Calculated properties

Calculations on SnSi2 (Imm2) (on the lattice of GeSi2) with DFT-PBEsol yield a theoretical band-gap energy of 0.00 eV. Calculations on La₂PtVO₆ (P4/mmm) with DFT-PBEsol yield an E_form of -2.33 eV per atom.